Formula & Space group & Theory & Result \\
\hline
AsCu$_3$O$_6$ & P$\bar{1}$ & DFT-r2SCAN & mean atomic volume 10 Å³/atom \\
Br$_6$Cu$_2$Mo & C2/m & r2SCAN+U+rVV10 & partial DOS of Cu 3d states at E$_F$ per eV and Cu atom 1.53; partial DOS of Mo 4d states at E$_F$ per eV and Mo atom 0.073; partial DOS of Br 4p states at E$_F$ per eV and Br atom 0.37 \\
RhPtSb2 & P-3m1 & DFT-r2SCAN & ⟨q$_{Bader}$⟩(Rh) -0.45 e; ⟨q$_{Bader}$⟩(Pt) -0.76 e; ⟨q$_{Bader}$⟩(Sb) 0.60 e \\
AgCuIn$_2$ & Imm2 & DFT-r2SCAN & N(E$_F$) 0.29 per eV per atom \\
HfMgPdRh & F$\bar{4}$3m & DFT-r2SCAN & imaginary dielectric function ε$_2$ (interband only) at 3 eV 11; imaginary dielectric function ε$_2$ (interband only) at 5 eV 11 \\
RbCuS & Pnma & DFT-HSE06 & theoretical E$_g$^dir 2.95 eV; theoretical E$_g$^SOC 2.95 eV \\
ScTe$_2$Y & P$\bar{3}$m1 & r2SCAN+rVV10 & R at λ = 450 nm 22 %; R at λ = 550 nm 21 %; R at λ = 633 nm 36 %; R at λ = 650 nm 40 % \\
PdRh$_2$Sn$_4$ & C2/m & DFT-r2SCAN & imaginary dielectric function ε$_2$ (interband only) at 3 eV 16; imaginary dielectric function ε$_2$ (interband only) at 5 eV 8.5 \\